Computed values

one-shot HSE06 on r2SCAN+rVV10 orbitals and geometries predicts that a freestanding HfO2 membrane with (111) faces and 5 cation layers, derived from the polar oIII polymorph (Pca2_1) (polar axis: c, in-plane lattice: relaxed, reference area: as cut, adsorbates: none) (remark: not checked against measurements; includes the effect of the field from its faces' net charge) has a surface excess energy per unit area relative to the parent crystal, averaged over both sides of 1.328 J m-2 and an energy with respect to the bulk monoclinic (P21/c) phase of 444.3 meV per cation.